Formula  Symmetry  Functional  Formation enthalpy [eV atom⁻¹]
Sr2AgP  R-3m  HSE06  -0.7
MgCdHgZnO4  Cm  MACE-MPA-0 (machine-learned potential)  -1.4